Within GGA-PBEsol, the (001) facet of Sb₅Se₈ (F-43m, No. 216) (5.8 Å film) is found to have a work function of 4.7 eV. The (100) facet of Au₂Ba₂Sn (Immm, No. 71) (7.1 Å film) was studied in DFT-LDA, where its work function equals 2.6 eV. Within MS-B86bl, the (010) facet of TiW₃ (Immm, No. 71) (4.4 Å film) is found to have a work function of 4.5 eV. Within HISS, the (11-20) surface of Ti4SnN2O (P-6m2) (7.6 Å film) is found to have a work function of 3.4 eV. The (010) facet of Ga₂La₃Ni₄ (C2/m, No. 12) (8.4 Å film) was studied in DFT-LDA, where its work function equals 3.5 eV. The (11-20) surface of TaWN2 (P3m1) (6.0 Å film) was studied in HSE, where its work function equals 3.9 eV. The (110) facet of AgCuY (I4mm, No. 107) (5.0 Å film) was studied in HSE (remark: doubtful), where its work function equals 3.2 eV. Within r²SCAN, the (110) facet of MnRh₂Ti (P4/mmm, No. 123) (4.3 Å film) is found to have a work function of 4.5 eV. Within HISS, a (100) film of FeCo4Ge (about 15 Å thick (on the ordered crystal's own axes), with Pt for the outermost Co) (remark: doubtful) is found to have a work function of 4.8 eV. Within MS-PBEl, the (101) surface of Hf4IrAs (P4/mcc) (4.2 Å film) is found to have a work function of 3.7 eV. The (100) surface of Ca2Mg5Y (I4/mmm) (10.7 Å film) was studied in DFT-LDA, where its work function equals 3.4 eV. Within HSE12s, the (001) surface of Zr2O (P42/mnm) (4.9 Å film) is found to have a work function of 3.3 eV.